Computed values

Crystal, Space group, System, Method, Result
Zr₃AlC₂ MAX phase, P6₃/mmc, "Ti on the Zr site (3-fold site), 1 in every 24 substituted", HISS, average DOS within approximately ±0.4 eV of the Fermi level 0.206 states/eV per atom
Sc₃Rh₄Ga, R3̄m, "Cd on the Ga site, 1 in every 4 substituted", r2SCAN, average DOS within approximately ±0.4 eV of the Fermi level 0.282 states/eV per atom
La2Pt3NiSi4, P-4m2, "neutral Pt vacancy (4-fold site), 30-atom cell", PBEsol, average DOS within approximately ±0.4 eV of the Fermi level 0.534 states/eV per atom
ZrIr₂Pt, P4/mmm, "neutral Pt monovacancy, 32 atoms per supercell", HSEsol, average DOS within approximately ±0.4 eV of the Fermi level 0.429 states/eV per atom
Nb₆WRh, Pm3̄, "Mo on the W site, 1 in every 4 substituted", mBEEF, average DOS within approximately ±0.4 eV of the Fermi level 0.965 states/eV per atom
La₄Al₃O₁₀, I4/mmm, "C on the O site (site 3 of 4), 5% C-doped", r2SCAN, average DOS within approximately ±0.4 eV of the Fermi level 0.018 states/eV per atom
L10 TaIr, -, "Nb on the Ta site, 25% Nb-doped", LDA, average DOS within approximately ±0.4 eV of the Fermi level 0.751 states/eV per atom
ordered ScAs₀.₅Sb₀.₅, R3̄m, "Te on the Sb site, 1 in every 7 substituted", LAK, average DOS within approximately ±0.4 eV of the Fermi level 0.185 states/eV per atom
CuGeAsSe, R3m, "neutral Se self-interstitial, 28 atoms per supercell", optPBE-vdW, average DOS within approximately ±0.4 eV of the Fermi level 0.313 states/eV per atom
9R-BaRuO3, R-3m, "Pb substituting for Ru (site 2 of 2), 1 in 6", r2SCAN, average DOS within approximately ±0.4 eV of the Fermi level 0.626 states/eV per atom
L10 NiPt, P4/mmm, "Ru substituting for Ni, 1 in 16", PBEsol, average DOS within approximately ±0.4 eV of the Fermi level 1.500 states/eV per atom; spin polarization P close to the Fermi level -28.56 %; highest spin magnetic moment among all atomic sites 0.709 μ_B
La₃Co₂In₄, P3, "Hg on the In site (next to 3 In and 6 La), 1 in every 12 substituted", PBEsol, average DOS within approximately ±0.4 eV of the Fermi level 0.826 states/eV per atom
ZrCd₃, Pm3̄m, -, GAM, average DOS within approximately ±0.4 eV of the Fermi level 0.736 states/eV per atom
Ni₃In, P6₃/mmc, "Y on the In site, 1 in every 6 substituted", HSE06, average DOS within approximately ±0.4 eV of the Fermi level 0.367 states/eV per atom; total magnetization of the cell 10.08 μ_B; highest spin magnetic moment among all atomic sites 0.720 μ_B
TaNbRu₅Co, P4/mmm, -, HSE06, average DOS within approximately ±0.4 eV of the Fermi level 0.821 states/eV per atom
CrCo₇, Fm3̄m, "Mo on the Cr site, 1 in every 4 substituted", r²SCAN+rVV10, average DOS within approximately ±0.4 eV of the Fermi level 0.866 states/eV per atom; spin polarization P close to the Fermi level -12.40 %; total magnetization of the cell 54.44 μ_B; highest spin magnetic moment among all atomic sites 2.402 μ_B
D019 MoCo₃, -, "Ir on the Mo site, 1 in every 6 substituted", PBEsol+SOC, average DOS within approximately ±0.4 eV of the Fermi level 1.111 states/eV per atom; total magnetization of the cell 8.167 μ_B; highest spin magnetic moment among all atomic sites 0.559 μ_B; maximum on-site orbital magnetic moment (absolute value) 0.035 μ_B
Sr₅Ga₉, R3̄m, "K on the Sr site (16-fold site), 1 in every 10 substituted", r²SCAN+SOC, average DOS within approximately ±0.4 eV of the Fermi level 0.367 states/eV per atom
ZrSeTe, Cm, -, LDA, average DOS within approximately ±0.4 eV of the Fermi level 0.253 states/eV per atom
SrCu3Ge2, P63/mmc, "Li substituting for Cu (7-fold site), 1 in 18", HSE06, average DOS within approximately ±0.4 eV of the Fermi level 0.333 states/eV per atom
ordered LaPt₂Ga₁.₅Al₀.₅, P4̄m2, "neutral Pt monovacancy (site 2 of 3), 30 atoms per supercell", PBEsol, average DOS within approximately ±0.4 eV of the Fermi level 0.630 states/eV per atom
Sc2HfPt9, P4/mmm, "neutral Hf-on-Sc antisite, 24-atom cell", r2SCAN, average DOS within approximately ±0.4 eV of the Fermi level 0.436 states/eV per atom
CaNi2Ga, P63/mmc, "neutral Ni vacancy, 32-atom cell", SCAN+rVV10, average DOS within approximately ±0.4 eV of the Fermi level 0.586 states/eV per atom
La₂Ag₄ZnGa₃, P4̄m2, "neutral Ga monovacancy (4-fold site), 30 atoms per supercell", PBEsol, average DOS within approximately ±0.4 eV of the Fermi level 0.655 states/eV per atom
AuCuNi₃Sn₂, P1, "neutral Cu monovacancy, 35 atoms per supercell", r2SCAN, average DOS within approximately ±0.4 eV of the Fermi level 0.650 states/eV per atom
Zr3Ti3V4Si6, Amm2, "neutral V interstitial, 32-atom cell", r2SCAN, average DOS within approximately ±0.4 eV of the Fermi level 0.571 states/eV per atom
Ta₂MoVS₈, Pmm2, "Cl on the S site (next to 2 Ta and 1 V), 12.5% Cl-doped", vdW-DF-C09, average DOS within approximately ±0.4 eV of the Fermi level 0.465 states/eV per atom; total magnetization of the cell 0.000 μ_B; highest spin magnetic moment among all atomic sites 0.001 μ_B
Ba₂RhPdGa, P4/nmm, -, LDA, average DOS within approximately ±0.4 eV of the Fermi level 0.474 states/eV per atom
La₂PtNiZn₄, Amm2, -, PBEsol, average DOS within approximately ±0.4 eV of the Fermi level 0.472 states/eV per atom
Co₂Al₃, I4/mmm, -, r2SCAN, average DOS within approximately ±0.4 eV of the Fermi level 0.267 states/eV per atom; spin polarization P close to the Fermi level 46.32 %; highest spin magnetic moment among all atomic sites 0.767 μ_B
Pd₁₄ZnAs, Amm2, "Rh on the Pd site (site 1 of 7), 1 in every 28 substituted", PBEsol, average DOS within approximately ±0.4 eV of the Fermi level 1.203 states/eV per atom
Rh₂NiZn₄, I4/mmm, "Au on the Zn site, 1 in every 16 substituted", r2SCAN, average DOS within approximately ±0.4 eV of the Fermi level 0.305 states/eV per atom